formula; symmetry; case; method; result
La4MgCaSe5S; Pm; -; MS-PBEl; average volume per atom 26.6 Å^3/atom
NbRbFr2Te4; I-42m; -; vdW-DF-cx; conduction-band effective mass 0.81 m0
ordered Cd0.25Zn0.75S0.5Se0.5; Cm; substitutional In on the Cd site (In_Cd), 1-in-4 replacement; PET-OMat-S+D3(BJ) (machine-learned potential); substitutional energy 0.67 eV
Cr2ZnGeO6; R3; substitutional Sn on the Ge site (Sn_Ge), 1-in-4 replacement; vdW-DF2; "total spin moment per cell 24 μB; maximum spin magnetic moment on a single atom 2.807 μB"